DFT results

formula  symmetry  case  method  remark  result
ScAl7N8  Cm  point defect Y_{Al}, an ordered alloy, on the 2a site with 4 N neighbours at a mean 1.91 Å  r²SCAN  -  nearest-neighbour distance d_NN of Y (neighbour: N), charge 0 2.18 Å; displacement of Y from the lattice site in charge state 0 0.06 Å
the gas-phase ion-pair formation e⁻ + AlH(nBu) → Al(nBu)⁺ + H⁻ + e⁻  -  -  PBE0-D3(BJ)//ωB97X-D3(BJ)  not checked against measurements  0 K thermochemical threshold energy 8.50 eV